formula  symmetry  case  theory  density of electronic states g(E) within roughly 0.4 eV on either side of the Fermi level [states/eV per atom]
Ti5Ge3  P6_3/mcm  Pt_Ti defect (8-fold site), substituted fraction x = 1/20  DFT-r2SCAN  0.717
ordered Zr0.25Ti0.75Au  P4mm  neutral V_Ti defect (next to 6 Au, 6 Ti and 2 Zr), 32-atom supercell  DFT-r2SCAN  0.666